Computed values

Mo2Nb2O11 [C2/m, No. 12] by r2SCAN+rVV10 → net moment 0.00 μB per atom
SnTeZr [P4/nmm, No. 129], (001) facet by r²SCAN → work function 4.71 eV
Be4LaN4Na [I422, No. 97] by an optimally tuned hybrid (PBE-based) → tuned share of exact exchange at short range 22.9 %, spread of the Wannier function that it's tuned on 1.56 Å²
arsenious oxide [Pna2_1, No. 33] by r²SCAN → calculated least direct gap 4.13 eV [experiment: As2O3 (monoclinic, P21/c): band gap 4.0 eV]